Compound; Case; Functional; Remark; Thermodynamic charge transition level ε(+1/0) referenced to the ZnO valence band maximum [eV]
V_O near the amorphous-Al₂O₃/ZnO(112̄0) interface; 2.3 Å inside the ZnO layer from interface no. 1, 4-fold Zn coordination; DFT (r2SCAN); "one site in one model; a metastable level in HSE06; the same calculation in HSE06 missed its lab check"; 0.98